Calculated properties

DFT-r2SCAN predicts that interstitial Os (Os_i) diffusion in titanium monocarbide (Fm-3m) has a q_Bader(Os) at the transition state of 0.27 e, a m_Os at the TS of 0 μ_B, a defect relaxation volume in the saddle-point configuration of 27.7 Å^3, a minimum Os-C distance at the transition state of 1.82 Å and a minimum Os-Ti distance at the transition state of 2.17 Å.

DFT-r2SCAN predicts that Os diffusion by exchange with a vacancy in titanium silicocarbide (P6_3/mmc) (replacing silicon, with a silicon-site vacancy as its partner) has a Q_Bader(Os), lowest-energy state of -1.88 e, a μ(Os) in the lowest-energy state of 0 μ_B, a relaxation volume in the lowest-energy state of 5.7 Å^3, a minimum Os-Si distance in the ground state of 2.46 Å and a minimum Os-Ti distance in the ground state of 2.58 Å.

DFT-r2SCAN gives interstitial Os (Os_i) diffusion in TiAlN2 (I4_1/amd) (atomically ordered alloy) a Q_Bader(Os), lowest-energy state of -0.79 e, a μ(Os) in the lowest-energy state of 0.01 μ_B, a relaxation volume in the lowest-energy state of 28.4 Å^3, a minimum Os-N distance in the ground state of 1.93 Å, a minimum Os-Al distance in the ground state of 2.16 Å and a minimum Os-Ti distance in the ground state of 2.34 Å.

DFT-r2SCAN predicts that N-site Os (Os_N) in tantalum heminitride (P-31m) (energetically preferred site among the inequivalent ones) has a QTAIM atomic charge q(Os) of -1.87 e, a local magnetic moment on Os of 0 μ_B, a relaxation volume of 17.3 Å^3 and a shortest Os-Ta interatomic distance of 2.33 Å.

DFT-r2SCAN predicts that interstitial Os (Os_i) diffusion in rhodium monosilicide (Pnma) (cell setting with b < a < c) has a Q_Bader(Os), lowest-energy state of -1.09 e, a μ(Os) in the lowest-energy state of 0 μ_B, a relaxation volume in the lowest-energy state of 20.5 Å^3, a minimum Os-Si distance in the ground state of 2.40 Å and a minimum Os-Rh distance in the ground state of 2.62 Å.

DFT-r2SCAN gives Os diffusion by exchange with a vacancy in titanium mononitride (Fm-3m) (replacing nitrogen, with a nitrogen-site vacancy as its partner) a Q_Bader(Os), lowest-energy state of -1.57 e, a μ(Os) in the lowest-energy state of 0 μ_B, a relaxation volume in the lowest-energy state of 16.0 Å^3, a minimum Os-Ti distance in the ground state of 2.27 Å and a minimum Os-N distance in the ground state of 2.95 Å.

DFT-r2SCAN gives interstitial Os (Os_i) diffusion in Ta4N3 (I4/mmm) (defect rock salt, vacancies ordered) a q_Bader(Os) at the transition state of -1.31 e, a m_Os at the TS of 0 μ_B, a defect relaxation volume in the saddle-point configuration of 24.0 Å^3, a minimum Os-N distance at the transition state of 2.19 Å and a minimum Os-Ta distance at the transition state of 2.38 Å.

DFT-r2SCAN gives Ni-site Os (Os_Ni) in trinickel silicide (Pm-3m) a QTAIM atomic charge q(Os) of -0.86 e, a local magnetic moment on Os of 0.06 μ_B, a relaxation volume of 5.8 Å^3, a shortest Os-Si interatomic distance of 2.48 Å and a shortest Os-Ni interatomic distance of 2.52 Å.

DFT-r2SCAN predicts that Nb-site Os (Os_Nb) in niobium subnitride (P-31m) has a QTAIM atomic charge q(Os) of -0.39 e, a local magnetic moment on Os of 0 μ_B, a relaxation volume of -2.9 Å^3 and a shortest Os-N interatomic distance of 2.06 Å.